With GGA-PBE, we obtain for the (001) surface of karrooite (MgTi2O5) (Cmcm) (10.1 Å film) an electron affinity of 3.9 eV.

With GGA-PBE, we obtain for monoclinic GeCSi6(010) surface (Cm) (film thickness 7.4 Å) an electron affinity of 4.9 eV.

With r²SCAN, we obtain for rhombohedral NaBiTe2(11-20) surface (R3m) (film thickness 10.5 Å) an electron affinity of 3.9 eV.

With r²SCAN, we obtain for NaCl-type LaAs(001) surface (film thickness 15.5 Å) an electron affinity of 3.8 eV.

With rVV10, we obtain for the (0001) surface of Sn (P63/mmc) (7.7 Å film, hydrogen-capped) an electron affinity of 4.8 eV.

With HSE, we obtain for an ultrathin sheet of Al3BN4 an electron affinity of 2.1 eV.

With PBEsol+D3, we obtain for the (010) surface of BeCd4Se2Te3 (Cm) (4.3 Å film) an electron affinity of 3.3 eV.

With HSE06@PBE, we obtain for wurtzite CdTe(10-10) surface (film thickness 7.9 Å) an electron affinity of 3.6 eV. In experiments on CdTe (zinc blende, F-43m), the electron affinity is 4.3 eV.

Calculations on an ultrathin sheet of α-SnS (Pnma) (number of layers: 5) with DFT-LDA yield an electron affinity of 3.9 eV. In the lab, SnS (Pnma) shows an electron affinity of 3.65 eV (single crystal, 300 K, XPS and IPES).

With r²SCAN, we obtain for the (11-20) surface of Al2NP (P3m1) (7.0 Å film) an electron affinity of 3.5 eV.

With optB86b-vdW, we obtain for trigonal GaAlNP(11-20) surface (P3m1) (film thickness 3.5 Å) an electron affinity of 3.2 eV.

With GGA-PBEsol, we obtain for rhombohedral ordered ZrPtGe0.5Si0.5(11-20) surface (R3m) (film thickness 8.7 Å) an electron affinity of 3.6 eV.

Calculations on an ultrathin sheet of ordered GeSe0.25S0.75 with HSE yield an electron affinity of 3.1 eV.

Calculations on wurtzite GaAs(10-10) surface (P6_3mc) (film thickness 10.4 Å) with GGA-PBEsol yield an electron affinity of 4.0 eV. In the lab, GaAs (F-43m) shows an electron affinity of 4.07 eV (300 K).

Calculations on rhombohedral ordered Cd0.5Hg0.5S0.5Se0.5(11-20) surface (R3m) (film thickness 8.5 Å) with r²SCAN yield an electron affinity of 4.5 eV.

Calculations on the (110) surface of chalcopyrite CuGaS2 (I-42d) (7.6 Å film) with HSEsol yield an electron affinity of 3.7 eV.